Calculated properties

compound	space group	case	functional	remark	result
Sb4In2SeS7Cl2	P1	-	GGA-PBEsol	-	energy of formation -0.5 eV/atom
YRhPt2	P4/mmm	neutral Pt vacancy, 32-atom cell	r²SCAN	-	density of states within about 0.4 eV of the Fermi level 0.820 states/eV per atom
BiAlTe3	P21/m	(010) surface, 12.4 Å film	MS0	-	ionization energy 5.2 eV
ZrMnGa$_5$	P4/mmm, No. 123	lead on the gallium site (PbGa) (12-fold site), 1 in every 20 substituted	HSEsol	-	density of states within about 0.4 eV of the Fermi level 0.352 states/eV per atom; spin polarisation near the Fermi level -8.08 %; largest spin moment on one atom 3.154 μB
YScCu$_2$O$_4$	P$\bar{3}$m1, No. 164	nickel on the copper site (NiCu), 1 in every 8 substituted	r²SCAN	-	net spin moment of the cell 0.998 μB; largest spin moment on one atom 0.930 μB
BaPdZn$_2$	R3m, No. 160	-	GGA-PBEsol	-	volume 24 Å³/atom
AgCu3	P4/mmm	(110) surface, 9.5 Å film	r²SCAN	-	density of states within about 0.2 eV of the Fermi level 0.294 states/eV per atom
CoSnF$_6$	R$\bar{3}$, No. 148	copper on the cobalt site (CuCo), 1 in every 4 substituted	GGA-PBEsol	-	substitution energy 0.5 eV
ScCoRhSn	Pmmm, No. 47	-	MACE-MPA-0 (machine-learned potential)	-	volume 16 Å³/atom
ordered Hf$_{0.625}$Ti$_{0.375}$C	P1, No. 1	neutral carbon vacancy (VC) (site 7 of 8), 48-atom supercell, referenced to the pure elements	GGA-PBEsol	-	defect formation energy 0.8 eV
ZrTi$_2$Se$_6$	-	2D sheet	HISS	doubtful	ionization energy 6.0 eV
HfRhPtZn	I-4m2	neutral Zn vacancy, 32-atom cell, from the pure elements	PET-MAD-S 1.6 (machine-learned potential)	-	defect formation energy 1.5 eV
Ba$_5$SrS$_3$I$_6$	Cm, No. 8	-	r2SCAN+D3(BJ)	-	hole mass (harmonic mean over directions) 0.848 m_e; energy of mixing from Sr2SI2 and Ba2SI2 in the R-3m structure 3.655 meV/atom
IrIn$_3$	Cmcm, No. 63	mercury on the indium site (HgIn) (3-fold site), 1 in every 18 substituted	GGA-PBEsol	-	substitution energy 0.4 eV
La$_{10}$In$_3$Sb$_3$	P$\bar{6}$2m, No. 189	neutral native indium interstitial (In$_{i}$), 32-atom supercell, referenced to the pure elements	r2SCAN+rVV10	-	defect formation energy -1.2 eV
Ta$_2$Nb$_7$	C2/m, No. 12	(010) slab, 9.3 Å slab	HSE	-	work function 4.8 eV
Ta$_2$RuSi$_2$	C2/m, No. 12	copper on the ruthenium site (CuRu), 1 in every 6 substituted	r2SCAN+D3(BJ)-ATM	-	computed gap between filled and empty levels 0.000 eV
HfTe	P4/nmm, No. 129	-	HSEsol	-	computed band gap 0.0 eV
ZrTiPt$_2$Si$_2$	R3m, No. 160	(11$\bar{2}$0) slab, 6.3 Å slab	HSE	doubtful: it includes the strain energy of another functional's geometry	surface energy 2.3 J/m2
LaGa3Al	I4mm	(100) surface, 6.7 Å film	r2SCAN+SOC	doubtful: it includes the strain energy of another functional's geometry	surface energy 0.7 J/m2
MgSn$_4$Te$_5$	R$\bar{3}$m, No. 166	-	HSE	-	computed band gap 0.3 eV
MnAu$_5$Cu$_2$	Pbam, No. 55	neutral manganese on the gold site (MnAu) (site 2 of 3), 32-atom supercell, referenced to the pure elements	r2SCAN+rVV10	doubtful: it includes the strain energy of another functional's geometry	defect formation energy -0.4 eV
Zr$_3$C$_2$O	C2/m, No. 12	nitrogen on the oxygen site (NO), 1 in every 6 substituted	r²SCAN	-	substitution energy 1.9 eV
HfCo6Ga5	Cmmm	(010) surface, 6.1 Å film	r²SCAN	doubtful	surface energy 1.5 J/m2